Simulation summary

hybrid DFT (HSE06) gives an aluminum-on-silicon substitution adjacent to a sulfur-on-oxygen substitution (Al(Si)–S(O)) in α-quartz silicon dioxide (P3₂21, #154) (charge +2, spin 1/2, about C1 symmetry, nucleus: Al with 4 O at 1.66 to 1.92 Å and 1 Si at 2.62 Å, part of the defect, 3.57 Å from the atom with the most spin) (remark: the sign means little, as η is near 1) a quadrupole coupling eQVzz/h of ²⁷Al of 18.9 MHz and a field-gradient asymmetry η of 0.98.

ωB97X-D3(BJ) predicts that the gas-phase oxidative addition Ru(dmbd)(CO)2 + HF → RuH(dmbd)F(CO)2 (dmbd: 2,3-dimethylbutadiene) has a Hirshfeld charge on the Ru in the product of 0.32 e.

RPBE//r2SCAN+rVV10 gives the etch reaction MnCl2(s) + 2 H2(g) → MnH2(g) + 2 HCl(g) of bulk crystalline MnCl₂ (R-3m) (remark: only r2SCAN+rVV10 has a lab check's verdict) an overall reaction energy per atom removed of 4.37 eV.

CCSD(T)//ωB97X-D3(BJ) gives the reaction of SnH₃Cl with H₂ to form SnH₄ and HCl in the gas phase a reaction enthalpy at 298 K of 71.7 kJ/mol.

DFT (r2SCAN) predicts that H interstitial close to the Si(001)/Al₂O₃ interface (d = 0.8 Å into a-Al₂O₃ from the lower Si(001) interface (#2), bound to 1 O (q = +1) and to 1 Si (q = -1)) (remark: one site in one model; one charge is only metastable; the defect moves or rebonds away from this site; the same calculation in HSE06 missed its lab check) has a transition level above valence band of Si (+1/0) of 0.87 eV.

DLPNO-CCSD(T)/CBS//B3LYP-D4 plus ωB97M-V/SMD solvation with no outer waters gives the reaction [Zr(OH)₂(H₂O)₆]²⁺ + C₃H₄O₄ ⇌ [Zr(C₃H₃O₄)(OH)(H₂O)₄]²⁺ + 3 H₂O in aqueous solution (ligand, in any protonation state: malonate) (remark: not checked against measurements, and ωB97M-V/SMD's mean absolute error on binding constants is 9.3 log units) a log10 of the equilibrium constant at 25 °C of 6.1.

RPBE gives an isolated W adatom on Mo(110) whose top layer contains Zn at a fraction of 1/4 (remark: the same calculation in r2SCAN+rVV10 missed its lab check on metal adatoms; the added element's arrangement is assumed) an adsorption energy from the free atom (negative if bound) of -5.989 eV.

G0W0@ωB97X-D3(BJ)//ωB97X-D3(BJ) gives gaseous SnMe3(CH2Ph) (name: (benzyl)trimethyltin) (remark: not checked against measurements) a binding energy of occupied level 20 (counted from the highest, with levels of like energy grouped) of 22.3 eV, a binding energy of occupied level 21 (counted from the highest, with levels of like energy grouped) of 23.3 eV, a binding energy of occupied level 22 (counted from the highest, with levels of like energy grouped) of 23.9 eV and a binding energy of occupied level 23 (counted from the highest, with levels of like energy grouped) of 26.2 eV.

RPBE ΔSCF on r2SCAN+rVV10 geometries predicts that an N atom (in C4H12NSi; bonded to H, C and Si, and to Ti of the surface) of the adsorbed product of the step SiH2(NHtBu)2 → SiH2(NHtBu)* + NHtBu* on clean (100) surface of TiN (at a coverage of 0.86/nm²) (remark: not checked against measurements; the program warned about the relaxation's electronic state; the product may have lower forms; the hole is probably overscreened in this small cell) has a core-level N 1s binding-energy shift (relative to N bonded to H, C and Si in gaseous SiH2(NHtBu)2, after adding the adsorbate-free surface's work function) of -1.14 eV.

rev-vdW-DF2//r2SCAN+rVV10 predicts that the reaction CCTBA → CO* + C11H10Co2O5* (dissociative adsorption) on clean tungsten (110) surface (1.13 nm² simulation cell) (remark: r2SCAN+rVV10 missed its lab check on barriers; a higher saddle may lie on the way; the saddle may be that of another motion) has an activation barrier (from the adsorbed state) of 3.02 eV, a transition-state energy (relative to the separated reactants) of -4.68 eV and a reverse barrier of 0.56 eV.

hybrid DFT (HSE06) gives Sb on La's site in hexagonal La2O3 (P-3m1) (net spin 0 μB at charge +2 and 1 μB at charge +1, in a metastable form at charge +2) (remark: one charge is never the lowest (negative U)) a mass-weighted displacement ΔQ between the charge states (+2/+1) of 4.59 amu^½ Å and a largest displacement of an atom between the charge states (+2/+1) of 0.45 Å.

hybrid DFT (HSE06) predicts that a palladium-on-barium substitution (Pd(Ba)) in rhombohedral BTO (remark: less sure for a partly filled d or f shell; the host's gap is unsure) has a transition level above valence band (-1/-2) of 3.50 eV and a transition level below conduction band (-1/-2) of 0.65 eV.

r2SCAN+rVV10 predicts that the etch step *Ni + *Cl → NiCl(g) (the Ni is an adatom, and takes Cl from the terrace) on Ni(111) bearing 1.2 terrace Cl per nm² (in-plane supercell area: 0.83 nm2) has a zero-point correction to the activation barrier of -0.01 eV.

DFT (r2SCAN) predicts that H at a vacancy of Cu near Cu on Al's site in CuAl (C2/m, #12) (replacing one 4i Al atom whose nearest neighbor is Cu at 2.43 Å, cell with β = 125°) has a distance from the H defect atom to the nearest Cu site of the perfect lattice of 1.44 Å.

harmonic transition-state theory on r2SCAN+rVV10//rev-vdW-DF2 gives the reaction Cu(hfac)(cod)* → Cu(cyclo[CCH2CH2CHCHCH2CH2CH])(hfac)* + H* on Al-terminated θ-CuAl2(001) precovered with 21.9 Cu per nm² (1.83 nm² cell, cod: 1,5-cyclooctadiene, hfac: hexafluoroacetylacetonate) (remark: the same calculation in rev-vdW-DF2 missed its lab check on clean surfaces' barriers; the surface itself rearranges; counts from the reactant's rearranged layer; the layer is metastable; may be too fast, as any rise to the separated fragments isn't counted) a log10 of the reaction probability per collision from the gas (300 °C) of 0.0.

HISS + transition-state theory with r2SCAN prefactors predicts that V_O in amorphous In-Zn-O (In:Zn = 1:1 at. ratio) (averaged over sites) (remark: a learned potential made the glass; not checked against measurements; leaves out hops that are too fast for the theory, which lowers the mean) has a log10 of the lowest-barrier hop's rate per second (charge +2, the vacancy moves, at 100 °C) of 3.8.

B3LYP-D4/C-PCM gives the fourth transition state in the aqueous cleavage of the Si-Si bond of SiH2(NH2)-SiH3 (a cluster model of silicon-rich nitride) by F⁻ (3 further explicit waters, etchant at 1 mol/L, associative path; at this point: Si-Si breaks) a Si-Si distance (bond to the leaving group) of 2.989 Å and a magnitude of the imaginary frequency of 175 cm-1.

r2SCAN+rVV10 gives an isolated slab with 6 metal-atom layers built from bulk P42/nmc HfO₂ in the (001) orientation (reference cell for hkl: 3.6 × 3.6 × 5.2 Å, adsorbate loading per face: 1 HF per 25 Å²) (remark: not checked against measurements; the film left that phase as it relaxed, and what it became depends on the search; the bare film is only metastable) an energy change from the bare film (per HF taken up, negative if favorable) of -2.882 eV.

r2SCAN (VASP) predicts that Ge-site O at the (111) ISF in germanium (Fd3̄m, #227) (charge state 0) has a Bader charge of O (on the site nearest the fault plane) of -1.2 e, a shortest O-Ge distance (on the site nearest the fault plane) of 1.859 Å, a displacement of O off its site (on the site nearest the fault plane) of 0.91 Å, a Bader charge of O (far from the fault) of -1.2 e, a shortest O-Ge distance (far from the fault) of 1.855 Å and a displacement of O off its site (far from the fault) of 0.96 Å.

PBEsol on HSE06 geometries gives a Ge dangling bond (backed by three Ge) with N in place of the Ge (charge 0; 1.1 Å into the Ge from the interface; nearest its centre are N at 0.0 Å, Ge at 1.9 Å and Ge at 1.9 Å) in a stack of Al₂O₃/Ge(001) (remark: atoms' shifts narrowly missed their lab check; one small model of the interface) an initial-state Ge 2p binding-energy shift caused by the defect (one atom 3.6 Å from the defect's centre) of 0.09 eV, an initial-state O 1s binding-energy shift caused by the defect (one atom 3.6 Å from the defect's centre) of -0.28 eV, an initial-state Al 2p binding-energy shift caused by the defect (one atom 3.7 Å from the defect's centre) of -0.10 eV, an initial-state Ge 2p binding-energy shift caused by the defect (one atom 3.7 Å from the defect's centre, the lower in value of 2 sorts there) of -0.13 eV, an initial-state Ge 2p binding-energy shift caused by the defect (one atom 3.7 Å from the defect's centre, the higher in value of 2 sorts there) of -0.04 eV and an initial-state Ge 2p binding-energy shift caused by the defect (one atom 3.9 Å from the defect's centre) of -0.01 eV.

DFT (PBEsol) gives diffusion of Ti within the plane of the Σ3 (111)/[11̄0] symmetric tilt GB of FCC Al (remark: the same calculation in r2SCAN missed its lab check) a migration barrier of the pair of substitutional Ti and a vacancy on Al sites (along [1-10]) of 1.58 eV and a migration barrier of the pair of substitutional Ti and a vacancy on Al sites (along [11-2]) of 1.58 eV.

RPBE//rev-vdW-DF2 gives chlorine atom on Ru/Si-terminated RuSi(110) with the CsCl structure, precovered with P at 6.2 per nm² (periodic surface cell of 0.97 square nanometres) (remark: the same calculation in rev-vdW-DF2 missed its lab check on clean surfaces; the surface itself rearranges) an adsorption energy (negative if bound) of -2.44 eV and a change in adsorption energy from the clean surface (positive if weaker) of 0.08 eV.

r2SCAN+rVV10 gives the reaction 1/2 O2(g) → O(surface) on reconstructed clean C54-TiSi₂(001) after adsorption of 15.3 O per nm² (in-plane supercell area: 1.57 nm2) (remark: not checked against measurements; a rebuilt layer, which a real surface needn't reach) a mean reaction energy (from zero up to this coverage) of -4.32 eV and a mean reaction energy (from 11.5 per nm² up to this coverage) of -4.63 eV.

LAK with a full core hole on r2SCAN geometries predicts that an O atom (neighbours Ga at 1.84 Å (which has 5 O), Zn at 1.95 Å (4 O), Zn at 1.98 Å (4 O), Zn at 2.28 Å (4 O)) in amorphous InGaZnO4 of low density (5.53 g/cm³) (defect-free, quenched sample 5, rearranged to a lower form, 1 eV broadening, energy scale calibrated to ZnO's measured peak) (remark: not checked against measurements; a learned potential made the glass) has a peak cross-section of the O K-edge absorption (1st of 2 peaks) of 1.21 Mb and a peak cross-section of the O K-edge absorption (2nd of 2 peaks) of 0.98 Mb.